Task: estimate the hybrid DFT (HSE06) result for YIn(BO3)2 (R-3, No. 148).
Answer: HSE06 Fermi surface complexity factor for electrons 1, HSE06 electron effective mass along the lightest direction 0.54 m_0, HSE06 electron effective mass along the heaviest direction 0.78 m_0, minimum vertical separation between the two lowest conduction bands near the CBM (HSE06) 2.14 eV, assured N_v*K* for electrons (HSE06) 1 and assured electron DOS mass m_de calculated with the HSE06 hybrid functional 0.60 m_0

Q: What does hybrid DFT (HSE06) give for pyroxene-type BiGaO3?
A: The HSE06 Fermi surface complexity factor for electrons is 1, the HSE06 electron effective mass along the lightest direction is 0.37 m_0, the HSE06 electron effective mass along the heaviest direction is 0.44 m_0, the minimum vertical separation between the two lowest conduction bands near the CBM (HSE06) is 1.45 eV, the assured N_v*K* for electrons (HSE06) is 1 and the assured electron DOS mass m_de calculated with the HSE06 hybrid functional is 0.39 m_0.

Q: What does hybrid DFT (HSE06) give for scheelite zirconium germanate?
A: The HSE06 Fermi surface complexity factor for electrons is 5.6, the HSE06 electron effective mass along the lightest direction is 0.82 m_0, the HSE06 electron effective mass along the heaviest direction is 3.40 m_0, the minimum vertical separation between the two lowest conduction bands near the CBM (HSE06) is 0.42 eV, the assured N_v*K* for electrons (HSE06) is 5.6 and the assured electron DOS mass m_de calculated with the HSE06 hybrid functional is 3.47 m_0.

Q: What does hybrid DFT (HSE06) give for MgZrN2 (R-3m, No. 166)?
A: The HSE06 Fermi surface complexity factor for electrons is 4.1, the HSE06 electron effective mass along the lightest direction is 0.37 m_0, the HSE06 electron effective mass along the heaviest direction is 0.39 m_0, the assured N_v*K* for electrons (HSE06) is 4.1, the assured electron DOS mass m_de calculated with the HSE06 hybrid functional is 0.97 m_0 and the smallest vertical energy difference, up to 5 eV, between the electron band and the next band near the conduction band edge in HSE06 is 4.31 eV.

Task: estimate the hybrid DFT (HSE06) result for MgZr2O5 (Cmcm).
Answer: HSE06 Fermi surface complexity factor for electrons 1.5, HSE06 electron effective mass along the lightest direction 0.77 m_0, HSE06 electron effective mass along the heaviest direction 3.85 m_0, minimum vertical separation between the two lowest conduction bands near the CBM (HSE06) 0.00 eV, assured N_v*K* for electrons (HSE06) 1.5 and assured electron DOS mass m_de calculated with the HSE06 hybrid functional 2.14 m_0

Q: What does hybrid DFT (HSE06) give for Si2ON2 (Cmc21)?
A: The HSE06 Fermi surface complexity factor for electrons is 1, the HSE06 electron effective mass along the lightest direction is 0.44 m_0, the HSE06 electron effective mass along the heaviest direction is 0.51 m_0, the minimum vertical separation between the two lowest conduction bands near the CBM (HSE06) is 1.22 eV, the assured N_v*K* for electrons (HSE06) is 1 and the assured electron DOS mass m_de calculated with the HSE06 hybrid functional is 0.47 m_0.

Q: What does hybrid DFT (HSE06) give for praseodymium indate (PrInO3) (Pnma, No. 62) (remark: without spin-orbit coupling)?
A: The HSE06 Fermi surface complexity factor for electrons is 1, the HSE06 electron effective mass along the lightest direction is 0.37 m_0, the HSE06 electron effective mass along the heaviest direction is 0.43 m_0, the minimum vertical separation between the two lowest conduction bands near the CBM (HSE06) is 2.22 eV, the assured N_v*K* for electrons (HSE06) is 1 and the assured electron DOS mass m_de calculated with the HSE06 hybrid functional is 0.39 m_0.

Task: estimate the hybrid DFT (HSE06) result for Dy2ScNbO7 (Imma, No. 74) (remark: without spin-orbit coupling).
Answer: HSE06 Fermi surface complexity factor for electrons 0.9, HSE06 electron effective mass along the lightest direction 0.94 m_0, HSE06 electron effective mass along the heaviest direction 1.11 m_0, minimum vertical separation between the two lowest conduction bands near the CBM (HSE06) 0.10 eV, assured N_v*K* for electrons (HSE06) 0.9 and assured electron DOS mass m_de calculated with the HSE06 hybrid functional 0.96 m_0

Q: What does hybrid DFT (HSE06) give for Ba3Y2O6 (I4/mmm, No. 139)?
A: The HSE06 Fermi surface complexity factor for electrons is 2.3, the HSE06 electron effective mass along the lightest direction is 0.85 m_0, the minimum vertical separation between the two lowest conduction bands near the CBM (HSE06) is 1.97 eV, the assured N_v*K* for electrons (HSE06) is 2.3, the assured electron DOS mass m_de calculated with the HSE06 hybrid functional is 2.26 m_0 and the smallest vertical energy difference, up to 5 eV, between the electron band and the next band near the conduction band edge in HSE06 is 1.97 eV.

Q: What does hybrid DFT (HSE06) give for InGa2N3 (Cmc21, No. 36)?
A: The HSE06 Fermi surface complexity factor for electrons is 0.9, the HSE06 electron effective mass along the lightest direction is 0.17 m_0, the HSE06 electron effective mass along the heaviest direction is 0.18 m_0, the minimum vertical separation between the two lowest conduction bands near the CBM (HSE06) is 2.66 eV, the assured N_v*K* for electrons (HSE06) is 0.9 and the assured electron DOS mass m_de calculated with the HSE06 hybrid functional is 0.17 m_0.

Q: What does hybrid DFT (HSE06) give for orthorhombic yttrium orthoaluminate?
A: The HSE06 Fermi surface complexity factor for electrons is 2.3, the HSE06 electron effective mass along the lightest direction is 1.06 m_0, the HSE06 electron effective mass along the heaviest direction is 4.32 m_0, the minimum vertical separation between the two lowest conduction bands near the CBM (HSE06) is 0.14 eV, the assured N_v*K* for electrons (HSE06) is 2.3 and the assured electron DOS mass m_de calculated with the HSE06 hybrid functional is 3.33 m_0.

Q: What does hybrid DFT (HSE06) give for orthorhombic lanthanum indate?
A: The HSE06 Fermi surface complexity factor for electrons is 1, the HSE06 electron effective mass along the lightest direction is 0.40 m_0, the HSE06 electron effective mass along the heaviest direction is 0.48 m_0, the minimum vertical separation between the two lowest conduction bands near the CBM (HSE06) is 2.14 eV, the assured N_v*K* for electrons (HSE06) is 1 and the assured electron DOS mass m_de calculated with the HSE06 hybrid functional is 0.44 m_0.

Task: estimate the hybrid DFT (HSE06) result for Be4TeO7 (F-43m, No. 216).
Answer: HSE06 Fermi surface complexity factor for electrons 1, HSE06 electron effective mass along the lightest direction 0.35 m_0, HSE06 electron effective mass along the heaviest direction 0.35 m_0, assured N_v*K* for electrons (HSE06) 1 and assured electron DOS mass m_de calculated with the HSE06 hybrid functional 0.34 m_0

Q: What does hybrid DFT (HSE06) give for Sr2Mg(BO3)2 (C2/m, No. 12)?
A: The HSE06 Fermi surface complexity factor for electrons is 1, the HSE06 electron effective mass along the lightest direction is 0.37 m_0, the HSE06 electron effective mass along the heaviest direction is 0.82 m_0, the minimum vertical separation between the two lowest conduction bands near the CBM (HSE06) is 0.35 eV, the assured N_v*K* for electrons (HSE06) is 1 and the assured electron DOS mass m_de calculated with the HSE06 hybrid functional is 0.58 m_0.

Task: estimate the hybrid DFT (HSE06) result for cadmium orthogermanate (Cd2GeO4) (Pnma, No. 62).
Answer: HSE06 Fermi surface complexity factor for electrons 1, HSE06 electron effective mass along the lightest direction 0.30 m_0, HSE06 electron effective mass along the heaviest direction 0.33 m_0, minimum vertical separation between the two lowest conduction bands near the CBM (HSE06) 1.69 eV, assured N_v*K* for electrons (HSE06) 1 and assured electron DOS mass m_de calculated with the HSE06 hybrid functional 0.31 m_0

Task: estimate the hybrid DFT (HSE06) result for CaTi2SnO6 (Amm2, No. 38).
Answer: HSE06 Fermi surface complexity factor for electrons 2.3, HSE06 electron effective mass along the lightest direction 0.98 m_0, HSE06 electron effective mass along the heaviest direction 27.07 m_0, minimum vertical separation between the two lowest conduction bands near the CBM (HSE06) 1.05 eV, assured N_v*K* for electrons (HSE06) 1.8 and assured electron DOS mass m_de calculated with the HSE06 hybrid functional 2.05 m_0